Computed values

Crystal; Symmetry; Case; Method; Remark; Result
Sr2BaIn; P4mm; -; r²SCAN; without LO-TO splitting; highest phonon wavenumber at q = 0 (without LO–TO splitting) 101 cm-1
PbClI; P3m1; -; AFQMC; -; cohesive energy 3.000 eV atom⁻¹
Mg2STe; P3m1; -; HSE06; without LO-TO splitting; highest phonon wavenumber at q = 0 (without LO–TO splitting) 368 cm-1
Y3Lu3Al2O2; Fmmm; -; r²SCAN+rVV10; -; electronic density of states near the Fermi level (within about 0.4 eV) 0.563 states/eV per atom
AlNbO4; Pnc2; -; LDA; doubtful; hole effective mass (harmonic mean over directions) 1.959 m_0
TlCdPCl6; P312; -; r²SCAN; without LO-TO splitting; highest phonon wavenumber at q = 0 (without LO–TO splitting) 288 cm-1
ZnAlSbTe; R3m; -; LDA; -; heat of formation -0.3 eV atom⁻¹
Sr2CaInN; P4/mmm; -; r²SCAN; -; heat of formation -0.6 eV atom⁻¹
Rb2TlI3; Immm; +0.75% biaxial strain in the (001) plane; LDA; without LO-TO splitting; highest phonon wavenumber at q = 0 (without LO–TO splitting) 96 cm-1
BaPb2S3; Immm; -; HSE06; -; theoretical band gap 2.2 eV
Sr3Ca3GeS8; R-3m; -; PBEsol; -; "elastic stiffness coefficient c13 34.30 GPa; elastic stiffness coefficient c33 93.07 GPa; elastic stiffness coefficient c44 38.36 GPa; Poisson's ratio (Hill) 0.244; polycrystalline longitudinal elastic wave velocity vl 5.510 km s⁻¹; shear sound speed (polycrystalline) 3.208 km s⁻¹"
GeTe2; P2_1/c; on the lattice of SiTe2; rVV10; without LO-TO splitting; highest phonon wavenumber at q = 0 (without LO–TO splitting) 220 cm-1
CuGeBi; F-43m; -; PBEsol; without LO-TO splitting; highest phonon wavenumber at q = 0 (without LO–TO splitting) 129 cm-1
Al4NP2Sb; P-4m2; +0.8% biaxial strain in the (110) plane; r²SCAN+SOC; -; "strain energy 1.179 meV per atom; average in-plane stress (tensile positive) 1.218 GPa"
Zr5Ni3; P4/mmm; -; r²SCAN; -; theoretical band gap 0.0 eV
MgZn3Se3Te; Amm2; -; PBEsol; -; incompressibility 56 GPa
CsAuZnSe2; Cmme; +1.12% shear strain between [001] and [100]; MACE-MPA-0 (machine-learned potential); -; "strain energy 0.129 meV per atom; shearing stress 0.117 GPa"
In4SeS3; Cm; -1% biaxial strain in the (100) plane; rVV10; -; min. optical phonon freq. at Γ (imag. as negative) 42.75 cm-1
Ba3GeSn2O9; P-3m1; -; HSE06; -; theoretical band gap 2.1 eV
RbAlIn2Cl6; R3; -; HSE06; -; atomic volume 31 Å³/atom
trirutile-type MgBi2O6; -; +1% uniaxial strain along [001]; PET-OMat-S+D3(BJ) (machine-learned potential); -; "strain energy 0.791 meV per atom; stress along the uniaxial loading direction (positive for tension) 1.932 GPa"
CdSnPAs; R3m; -; r²SCAN+D3(BJ)-ATM; -; atomic volume 27 Å³/atom
NaBaP; P4/nmm; -; PET-OMat-S (machine-learned potential); -; heat of formation -0.8 eV atom⁻¹
K2HgBr3Cl; Cm; -; DD-r²SCANH; -; theoretical band gap 4.5 eV